crystal, case, method, remark, "log10 of the rate of crossing the barrier in s⁻¹ (from the gas at 1 Torr, per free site, 25 °C)", "log10 of the rate of crossing the barrier in s⁻¹ (from the gas at 1 Torr, per free site, 250 °C)", "log10 of the rate of crossing the barrier in s⁻¹ (from the gas at 1 Torr, per free site, 600 °C)"
α-cristobalite SiO2(101) with 4.9 × 10¹⁴ OCH3 cm⁻², "etch step (*O)3Si(OCH3) + H2O(g) → (*O)3Si(OH) + CH3OH(g) (H2O replacing OCH3), 1.63 nm² cell", transition-state theory on RPBE//r2SCAN+rVV10, r2SCAN+rVV10 missed its lab check on barriers, -27.9, -15.2, -8.3